r²SCAN with HSE06 band edges run on TiSn2O4 (P42/mbc), Sn-site In (In_Sn) finished: unpaired electrons (charge +1) = 0.00, unpaired electrons (charge 0) = 1, unpaired electrons (charge -1) = 0.00
r²SCAN+rVV10 with HSE06 band edges run on Al2SbAs (P-4m2), Al-site Mn (Mn_Al) finished: unpaired electrons (charge 0) = 4, unpaired electrons (charge -1) = 5